{"compound": "AgAuCuSbTe4", "space_group": "P222", "method": "GGA-PBEsol", "calculated E_g [eV]": 0.00}
{"compound": "Mg2Zn3S2Te3", "space_group": "Imm2", "method": "r2SCAN+D3(BJ)-ATM", "hole effective mass (harmonic mean over directions) [m_0]": 0.468}
{"compound": "Na3Ag3Sb2", "space_group": "R-3m", "system": "+2% uniaxial strain along [0001], other dimensions held", "method": "HSE06 hybrid DFT", "remark": "without LO-TO splitting", "highest phonon wavenumber at q = 0 (without LO–TO splitting) [cm⁻¹]": 211}
{"compound": "Ge5Si3", "space_group": "Cm", "system": "(010) biaxial strain, ε = +2%", "method": "B3LYP+SOC", "remark": "doubtful: the k-points may have missed a band edge, or a crossing of bands", "calculated E_g [eV]": 1.15}
{"compound": "InSn2 intermetallic", "space_group": "Pnnm", "method": "r2SCAN meta-GGA", "remark": "doubtful: it relaxed to a cell whose proportions differ from the given one's by over 8%", "formation energy per atom [eV/atom]": 0.19}
{"compound": "Al3Rh2 intermetallic", "space_group": "P-3m1", "method": "DFT-LDA", "density of states N(E) averaged over approximately E_F ± 0.2 eV [states/eV per atom]": 0.569}
{"compound": "Pt3SSe2Te3", "space_group": "P3m1", "method": "rVV10", "density of states N(E) averaged over approximately E_F ± 0.2 eV [states/eV per atom]": 0.353, "G_VRH [GPa]": 27.71, "modulus of elasticity (Hill average) [GPa]": 70.95, "elastic constant C11 [GPa]": 143.6, "elastic constant C12 [GPa]": 50.90, "elastic constant C13 [GPa]": 36.31}
{"compound": "PdCo8 intermetallic", "space_group": "I4/mmm", "system": "(001) biaxial strain, ε = +2%", "method": "optB88-vdW", "density of states N(E) averaged over approximately E_F ± 0.2 eV [states/eV per atom]": 1.178, "spin polarization near the Fermi level [%]": -75.03, "highest spin magnetic moment among all atomic sites [μ_B]": 1.685}